ZrPdCuIn [F-43m]
functional: hybrid DFT (HSE06)
remark: doubtful: it includes the strain energy of another functional's geometry
ΔEf: -0.62 eV per atom

ordered Cd0.6Hg0.4S [Imm2]
functional: DFT (LDA)
remark: doubtful: it includes the strain energy of another functional's geometry
ΔEf: -0.48 eV per atom

K2CdSiSe4 [I-42m]
functional: hybrid DFT (HSE06)
ΔEf: -0.86 eV per atom

LuYMg6 [P4/mmm]
functional: DFT (r2SCAN)
ΔEf: -0.05 eV per atom

Rh2GeAs [Pmc2_1]
functional: hybrid DFT (HSE06)
ΔEf: -0.80 eV per atom

Pb4GeSTe4 [I4mm]
functional: PET-OMat-S (machine-learned potential)
ΔEf: -0.33 eV per atom

Ca2CdO3 [Immm]
functional: MACE-MPA-0 (machine-learned potential)
ΔEf: -2.47 eV per atom

MnPd7 [Cmmm]
functional: PET-OMat-S (machine-learned potential)
ΔEf: -0.14 eV per atom

Rh4NiCu5 [P3m1]
functional: hybrid DFT (HSE06)
remark: doubtful: it includes the strain energy of another functional's geometry
ΔEf: 0.03 eV per atom

Mg2CuAlTe4 [I-42m]
functional: hybrid DFT (HSE06)
ΔEf: -0.76 eV per atom

Mo2VSe6 [C2/m]
functional: optB88-vdW
remark: doubtful: it includes the strain energy of another functional's geometry
ΔEf: -0.61 eV per atom

K2MgI4 [Cmmm]
functional: optB88-vdW
remark: doubtful: it includes the strain energy of another functional's geometry
ΔEf: -1.61 eV per atom

ordered NaZnGe0.5Sn0.5 [P-6m2]
functional: DFT (PBEsol)
ΔEf: -0.05 eV per atom

PtSn3S6Se2 [C2]
functional: DFT (r2SCAN)
remark: doubtful: it includes the strain energy of another functional's geometry
ΔEf: -0.49 eV per atom

Mo4N3 [I4/mmm]
functional: DFT (PBEsol)
ΔEf: -0.36 eV per atom

Ti3Co2Cu2 [I4/mmm]
functional: DFT (PBEsol)
ΔEf: -0.16 eV per atom

Hf4SnC2As [P-6m2]
functional: DFT (LDA)
ΔEf: -0.98 eV per atom

BaCaCo2Si2 [P4mm]
functional: DFT (PBEsol)
ΔEf: -0.53 eV per atom

Ga4NPAs2 [P3m1]
functional: vdW-DF-C09
remark: doubtful: it includes the strain energy of another functional's geometry
ΔEf: -0.23 eV per atom

RhSn2 [Fm-3m]
functional: hybrid DFT (HSE06)
ΔEf: -0.54 eV per atom

CaAgTe2 [P4/mmm]
functional: WC
ΔEf: -0.71 eV per atom

Pd4CdO8 [R-3m]
functional: SevenNet-l3i5 (machine-learned potential)
ΔEf: -0.40 eV per atom

Li4YSc3Te8 [C2/m]
functional: DFT (LDA)
remark: doubtful: it includes the strain energy of another functional's geometry
ΔEf: -1.21 eV per atom

Pb3Au2Zn2P4 [P-3m1]
functional: DFT (PBEsol)
ΔEf: -0.07 eV per atom